First-principles data

| compound | symmetry | system | theory | remark | result |
|---|---|---|---|---|---|
| monoclinic Bi2TeO6 | P21/c | interstitial H atom (H_i) | DD-RSH-CAM | further charges may be stable | (+/−) thermodynamic transition level above the valence band edge 4.12 eV; (+/−) thermodynamic transition level below the conduction band edge 1.97 eV |
| orthorhombic SrCaZnP2 | Cmc21 | Sr-on-Ca antisite defect (SrCa), in the growth limit that most favours this defect | r²SCAN with HSE06 band edges | - | formation energy in the 0 charge state with the Fermi level at the valence band maximum -0.07 eV |
| monoclinic Tb4Fe3B6 (110) surface | C2/m | terminated by a half layer of Tb over Tb, 2 B and Fe | r²SCAN | - | E_vac − E_F 2.66 eV |
| tetragonal MgAs2 | I4122 | Si substitutional on As (SiAs) | r²SCAN with HSE06 band edges | - | (+/0) thermodynamic transition level above the valence band edge 0.42 eV; (+/0) thermodynamic transition level below the conduction band edge 1.07 eV; (0/−) thermodynamic transition level above the valence band edge 0.65 eV; (0/−) thermodynamic transition level below the conduction band edge 0.84 eV |
| orthorhombic TiCuB (110) surface | Cmcm | terminated by a half layer of Ti over Ti | r²SCAN | - | E_vac − E_F 3.57 eV |
| orthorhombic SrCoGa4 (001) surface | Pmma | terminated by Sr over 2 Ga | r²SCAN | - | surface energy γ 0.83 J m-2 |
| monoclinic Zn4V2O9 | P21 | - | r²SCAN | - | E above hull 8 meV/atom; energy of cohesion 4.79 eV/atom; volumetric mass density 4.67 g/cc |
| rhombohedral CsPrS2 | R-3m | interstitial H atom (H_i) | HSE06 | 4f levels left out | (+/−) thermodynamic transition level above the valence band edge 2.14 eV; (+/−) thermodynamic transition level below the conduction band edge 0.87 eV |
| triclinic NaLiCO3 (001) surface | P1 | terminated by Na over Na and O, from the bulk band edges | r²SCAN | - | E_vac − E_CBM -0.57 eV |
| orthorhombic Sr10Al4Si6O (011) surface | Immm | terminated by SrO over Si | r²SCAN | - | E_vac − E_F 2.46 eV |
| rhombohedral Sr3ZnPdO6 | R-3c | missing Pd atom (VPd), in the growth limit that most favours this defect | r²SCAN with HSE06 band edges | further charges may be stable | formation energy with the Fermi level at midgap 3.98 eV |
| monoclinic Li3SbO4 | P2/c | Mg substitutional on Li (MgLi), lattice site 2e (0, 0.07, 0.25), growth environment where the defect forms most readily | r²SCAN with HSE06 band edges | - | formation energy with the Fermi level at midgap -0.32 eV |
| monoclinic Ca(SCN)2 | C2/c | native Ca interstitial (Ca_i) | r²SCAN with HSE06 band edges | further charges may be stable | 0–0 transition energy for electron capture starting from charge state +1 2.52 eV; reorganization energy for electron capture by the q = +1 defect 1.98 eV; average phonon energy for electron capture in charge state +1 41 meV; lower bound on the Huang–Rhys factor S for electron capture in charge state +1 48.0; configuration-coordinate crossing-point barrier for electron capture by the +1 charge state 0.04 eV |
| Be2C | Fm-3m | Mg on Be's site, in the growth that favours it most | r²SCAN with HSE06 band edges | - | formation energy with the Fermi level at midgap 2.45 eV |
| hexagonal LiTaO2 | P63/mmc | missing Li atom (VLi) | r²SCAN with HSE06 band edges | - | (0/−) thermodynamic transition level above the valence band edge 0.05 eV; (0/−) thermodynamic transition level below the conduction band edge 2.64 eV |
| orthorhombic Zn2VN3 | Cmc21 | Zn-on-N antisite defect (Zn_N), 4a position with (x, y, z) = (0, 0.35, 0.85) | r²SCAN with HSE06 band edges | further charges may be stable | 0–0 transition energy for electron capture starting from charge state +3 1.44 eV; reorganization energy for electron capture by the q = +3 defect 0.27 eV; average phonon energy for electron capture in charge state +3 69 meV; configuration-coordinate crossing-point barrier for electron capture by the +3 charge state 1.25 eV; emission maximum assuming radiative electron capture by a center of charge +3 1.17 eV; emission linewidth at 300 K for electron capture by the +3 charge state 0.35 eV |